When wurtzite Al0.75Sc0.25N with silicon substituted on 6.25% of cation sites and a compensating cation-vacancy concentration of 2.08% of cation sites (stress-free, Al32Sc12Si3N48 SQS supercell, one configuration, monodomain) is calculated with LDA (remark: the same calculation in r2SCAN+rVV10 missed its lab check), the piezoelectric coefficient d33 is 18.0 pm/V, the piezoelectric coefficient d31 is -6.1 pm/V, the piezoelectric coefficient d15 is -3.1 pm/V and the d33,f (clamped film, along c) is 11.12 pm/V.

We ran r2SCAN on a freestanding nanowire (growth direction [110], diameter 1.28 nm) of W (tungsten) [Im-3m] (36 atoms in one repeat length) (remark: magnetic here, unlike the bulk, perhaps spuriously) and found that its maximum atomic magnetic moment is 0.10 Bohr magnetons, its lowest site magnetic moment (largest moment taken as positive) is -0.02 Bohr magnetons and its sum of local magnetic moments per 36-atom cell is 0.76 Bohr magnetons.

When Ag at the [1-10]-tilt Σ3 (111) symmetric grain boundary in bcc Mo (replacing Mo, 1.45 solute atoms per nm²) is calculated with r²SCAN + Landauer transport (remark: this method missed its lab check on pure metals' clean boundaries; may not be converged), the excess specific resistance relative to the clean boundary is -0.008 fΩ m², the Sharvin-corrected specific resistance is 0.779 fΩ m², the average reflection probability R is 48.5 % and the Landauer conductance per unit area is 0.6231 ×10¹⁵ S/m².

We ran RPBE-D3//r²SCAN+rVV10 on MeCHO adsorbed on α-cristobalite SiO2(101) with 2.4 OSiMe3 and 2.4 OH per nm² (adsorbed as the whole molecule, 0.61 per square nanometre) (remark: not checked against measurements; distant slab atoms move, so it may depend on the cell's size; one of several forms of this termination; at best metastable, as a reacted form is lower in r2SCAN+rVV10) and found that its adsorption energy E_ads (negative = exothermic) is -0.56 eV.

We ran PBEsol (partly with r²SCAN force constants) + T-matrix and Boltzmann transport on an oxygen substitutional on nitrogen in β-silicon nitride (N 2c site on the threefold axis, -1 charge state, free-carrier scattering neglected, directionally averaged) (remark: the same calculation in r2SCAN missed its lab check on dopants that give free carriers; the defect's scattering is probably a little low; this method makes the pure crystal's conductivity far too high; a defect's relative effect may be much too large) and found that its concentration of defects at which the phonon thermal conductivity at 300 K falls by 10% is 9.4e+18 cm^-3 and its concentration of defects at which the phonon thermal conductivity at 300 K falls by 50% is 1.5e+20 cm^-3.

When H2SO4-assisted hydrolysis of the Si–N bond in the silicon nitride cluster model SiF3-N(SiH3)2 in aqueous solution (associative reaction path, 1 M etchant as a preformed complex, 3 added explicit waters) is calculated with ωB97M-V/C-PCM//B3LYP-D4 (remark: this method missed its lab check; ωB97M-V's Si-N barriers are far below those from measured etch rates), the ΔG‡ at 25 °C (maximum rise in G from the reactants or any prior minimum) is 53.9 kJ mol⁻¹ and the log10 k (Eyring, per bond, k in s⁻¹, 25 °C, 1 M preassociated etchant) is 3.4.

When the reaction SiH2Cl* → SiH2* + Cl* (decomposition of an adsorbed fragment; the group's Cl moves to a surface Si atom that is three or more bonds from its site, and its Si atom bonds to a surface Si atom that is two bonds from its site) at the two atoms of one dimer (Si-SiH2Cl and Si-Cl) on otherwise clean Si(001)-2x1 strained in plane by +3.0% (slab model with a 2.51 nm² lateral cell) is calculated with r²SCAN+rVV10 (remark: a bare dimer is flat rather than buckled in some state; on this stretched face a flat dimer may be lower; the path was followed in a higher electronic state), the new Cl-Si bond length in the product is 2.08 Å and the interatomic distance of the newly created Si-Si bond in the reaction product is 2.42 Å.

We ran r²SCAN+rVV10 on an isolated slab with 5 metal-atom layers built from bulk P42/nmc ZrO2 in the (101) orientation (NH3 adsorbed on both surfaces at 3 per 45 Å² each, indexed to lattice parameters 3.6, 3.6 and 5.2 Å) (remark: not checked against measurements; it may have no barrier to the lower form; sensitive to the arrangement of H; only metastable) and found that its magnitude of the vacuum-level step across the film is 0.00 eV and its IE shift vs. bare film (from bulk Ev, avg. of both faces) is -2.03 eV.

When SiOC(CH3)(CHC(CH3)(O))(a) fragmentation to acac(a) + Si(a) on (111)-oriented iridium (acac: acetylacetonate) is calculated with rev-vdW-DF2 (remark: not checked against measurements), the ΔE_rxn (species adsorbed separately) is 0.27 eV.

When a free-standing (111) film of 5 cation layers cut from monoclinic (P21/c) HfO2 (bare) is calculated with LDA on r²SCAN+rVV10 geometries (remark: not checked against measurements), the γ_surf (mean of both faces) is 1.64 J/m^2, the relative energy ΔE referenced to monoclinic P21/c bulk is 498.6 meV per cation and the magnitude of the vacuum-level step across the film is 0.00 eV.

When CaCu5-type Cu5Sr [P6/mmm] ((11-20) surface orientation, in-plane transport direction orthogonal to [0001], no grain boundaries, purely diffuse surface scattering) is calculated with r²SCAN + a Boltzmann size-effect model (remark: not checked against measurements; its bulk resistivity comes from a calculation that missed its lab check), the line resistivity at 295 K (5 nm CD, aspect ratio 1) is 44.2 uOhm cm, the line resistivity at 295 K (10 nm CD, aspect ratio 1) is 28.9 uOhm cm and the line resistivity at 295 K (20 nm CD, aspect ratio 1) is 20.9 uOhm cm.

When the reaction Cl* + H* → HCl(g) (recombinative desorption) at the two atoms of one dimer (Ge-Cl and Ge-H) on otherwise clean Ge(001)-2x1 strained in plane by −3.0% (slab model with a 2.41 nm² lateral cell) is calculated with RPBE//r²SCAN+rVV10 (remark: r2SCAN+rVV10 missed its lab check on barriers), the forward activation energy is 1.43 eV, the activation energy of the reverse reaction starting from the adsorbed products is 0.16 eV and the overall activation energy, largest rise from any state to a later one, with desorption included is 1.43 eV.

When Rh(CH2CHCH2)(CH2CHCH)* → Rh(CH2CHCH2)* + CH2CHCH* on Rh(211) is calculated with harmonic transition-state theory on r²SCAN+rVV10//rev-vdW-DF2 (remark: the same calculation in rev-vdW-DF2 missed its lab check on barriers; the saddle has no imaginary mode on a rigid slab; the slab's lower magnetic state isn't used), the log10 k_fwd (s⁻¹) at 200 °C is 9.5, the log10 k_fwd (s⁻¹) at 300 °C is 10.0, the log10 k_fwd (s⁻¹) at 400 °C is 10.4 and the log10 of the reverse reaction rate per site in s⁻¹ at unit coverages and 300 °C is 9.5.

We ran r2SCAN on vacancy-assisted germanium migration in MoSi2 (molybdenum disilicide) [I4/mmm] (substituting for Si, as a complex with a vacant Si site) (remark: not checked against measurements; may not be converged with the cell's size) and found that its impurity–vacancy binding energy (positive if attractive) is 0.22 eV.

We ran LAK ΔSCF on r²SCAN geometries on an O atom (neighbours In at 2.06 Å (which has 4 O), In at 2.16 Å (5 O), Zn at 2.16 Å (4 O), In at 2.34 Å (6 O); 2.42 Å from the defect) at an O vacancy (charge +2; the missing O was bonded to 2 In and 2 Zn; nearest metals Zn at 1.9 Å, Zn at 2.3 Å, In at 2.3 Å, In at 3.0 Å and Zn at 3.3 Å) in low-density a-InGaZnO4 model with ρ = 4.75 g·cm⁻³ (remark: not checked against measurements; a learned potential made the glass; the structure isn't a minimum in HSE06; includes a lasting rearrangement of the glass; without the cell's charged background, about 0.2 eV higher per unit of positive charge) and found that its O 1s core-level binding energy shift relative to the O average in the defect-free film is -0.06 eV.

We ran transition-state theory on PBE0-D3(BJ) on the gas-phase reaction Ni(dmamp)2 + H2 → NiH(dmamp) + Hdmamp (dmamp: 1-dimethylamino-2-methyl-2-propoxo) (remark: not checked against measurements; the saddle lies below the separated products; a ground state's spin is unsure; the products need a change of spin; oxidative addition wasn't searched) and found that its log10 of the pseudo-first-order rate coefficient (s⁻¹) at 200 °C under 100 Pa of the co-reactant is -7.7, its log10 of the pseudo-first-order rate coefficient (s⁻¹) at 300 °C under 100 Pa of the co-reactant is -5.6 and its log10 of the pseudo-first-order rate coefficient (s⁻¹) at 400 °C under 100 Pa of the co-reactant is -4.1.

We ran r2SCAN on the Rh(111)/bcc Ta(110) CSL heterointerface containing S (one impurity atom per 0.75 nm², near-coincidence match of 6:5 surface cells, in-plane rotation 19.5°, misfit accommodated by straining the tantalum -0.4% and -2.4%) (remark: not checked against measurements; an idealized interface, with no sites tried inside the Ta; the host has moments that may be an artifact; the conductor would break within itself first) and found that its segregation energy E_seg^surf for the Ta free surface exposed by fracture, measured from a substitutional bulk Rh site (< 0 if bound) is -4.64 eV.

We ran RPBE at r²SCAN's lattice on a hydrogen interstitial paired with a chlorine substitutional on oxygen in sapphire (alumina) (charge +2, C1 symmetry, local vibrational mode: the 2nd highest of 3, a bend or wag of H across its bond to O) and found that its harmonic wavenumber ν̃ is 1241 cm^-1.

We ran LAK on r²SCAN geometries on an O atom (bonded to 1 In, 1 Ga and 2 Zn at 1.84 to 2.33 Å) in amorphous In-Ga-Zn oxide (In:Ga:Zn = 2:1:2) (defect-free, quenched sample 4) (remark: such values missed their lab check; a learned potential made the glass) and found that its nuclear quadrupole coupling constant C_Q of ¹⁷O is -3.69 MHz.

When diffusion of the interstitial N along the Σ5 (210)[001] symmetric tilt grain boundary in L12 Al3Sc is calculated with r2SCAN (remark: not checked against measurements), the Em along [001] is 0.92 eV, the Em along [1-20] is 1.08 eV, the excess migration barrier over bulk for the easiest direction is -0.15 eV and the migration barrier in the easiest direction minus the bulk's, plus the segregation energy is -0.90 eV.

We ran PBEsol on HSE06 geometries on a lanthanum substitutional on zirconium in ordered Hf0.5Zr0.5O2 [Pc] (polar orthorhombic phase, Hf and Zr in alternate (001) planes, charge 0, spin 1/2, about C1 symmetry, nucleus: Hf with 7 O at 2.02 to 2.27 Å, 4.02 Å from the atom with the most spin) (remark: a lower, rearranged state exists; the isotropic part lacks core polarization) and found that its ¹⁷⁷Hf Fermi contact hyperfine interaction is 9.30 MHz and its axial hyperfine constant b of hafnium-177 with A∥ = a + 2b is 5.15 MHz.

When the reaction H* + H* → H2(g) (recombinative desorption) at two bonded surface atoms (Ga-H and N-H) on (10-10)-oriented GaN with an otherwise clean surface and +3.0% in-plane biaxial strain (slab model with a 1.40 nm² lateral cell) is calculated with rev-vdW-DF2//r²SCAN+rVV10 (remark: r2SCAN+rVV10 missed its lab check on barriers), the forward activation energy is 2.30 eV and the activation energy of the reverse reaction starting from the adsorbed products is 0.71 eV.

We ran HSE06 on r²SCAN geometries on an O atom (bonded to 2 In and 1 Ga; to 3 In and 1 Ga without the defect; 2.39 Å from the defect) at an O vacancy (charge +2; the missing O was bonded to 2 In and 1 Zn; nearest metals In at 2.2 Å, In at 2.5 Å, Zn at 2.7 Å, Ga at 3.4 Å and Ga at 3.5 Å) in amorphous indium gallium zinc oxide with an atomic ratio of In:Ga:Zn = 1:3:2 (remark: such values missed their lab check; a learned potential made the glass; includes a lasting rearrangement of the glass; the sign means little, as η is near 1) and found that its nuclear quadrupole coupling constant C_Q of ¹⁷O is 4.24 MHz.

When cyclo[C(CH2CH3)CH2CH2CH2CH2CH] adsorbed on Ru(0001) is calculated with r²SCAN+rVV10//rev-vdW-DF2 (remark: the same calculation in rev-vdW-DF2 missed its lab check), the E_ads (negative if bound) is -1.93 eV and the formation energy with CH4(g) and H2(g) as reference states is 5.25 eV.